crystal  space group  case  functional  remark  result
BLaNi4  P6/mmm, No. 191  -  HSE06  -  density of electronic states g(E) within roughly 0.4 eV on either side of the Fermi level 0.331 states/eV per atom
Ni3Co2Pt  Pm  -  EAM (force field)  -  volume 11.4 Å³/atom
Al4Cr  I4/m, No. 87  (101)-oriented surface, thickness t = 12.1 Å  r²SCAN  -  density of electronic states g(E) within roughly 0.2 eV on either side of the Fermi level 0.483 states/eV per atom; spin polarization near EF -25.90 %; largest local spin magnetic moment μ_spin 3.317 Bohr magnetons
HfK2O6Ta  Fm-3m, No. 225  Rb-on-K substitution, sublattice concentration 1/8  HSE06  -  energy of substitution 0.42 eV
AgHf2Ta  Ama2, No. 40  -  HSE06  doubtful: it includes the strain energy of another functional's geometry  formation energy from the elements 0.17 eV/atom
In3Sc2  P4/m, No. 83  (100)-oriented surface, thickness t = 3.5 Å  r2SCAN+D3(BJ)  doubtful  density of electronic states g(E) within roughly 0.2 eV on either side of the Fermi level 0.973 states/eV per atom
YSc5Ga2O2  Amm2  -  HSEsol+SOC  -  calculated band gap 0.00 eV
CaMg2Rh  Pnma  -  PBEsol  -  lowest optical-branch frequency at the BZ center (negative for an imaginary mode) 77.56 cm-1
LaZnAl  Imm2  neutral La vacancy (site 1 of 2), 24-atom cell, from the pure elements  LDA  doubtful: it includes the strain energy of another functional's geometry  energy of formation 2.86 eV
ordered Sn0.5Ge0.5Te  Cm, No. 8  (010)-oriented surface, thickness t = 10.7 Å  optPBE-vdW  -  IP 4.71 eV
HfS4V  P-3m1, No. 164  -  rVV10  -  density of electronic states g(E) within roughly 0.4 eV on either side of the Fermi level 0.435 states/eV per atom; spin polarization near EF 80.74 %; largest local spin magnetic moment μ_spin 1.122 Bohr magnetons
ordered Ba0.5Ca0.5S  P6_3/mmc, No. 194  (11-20)-oriented surface, thickness t = 8.3 Å  r2SCAN+rVV10+SOC  -  calculated direct band gap 2.632 eV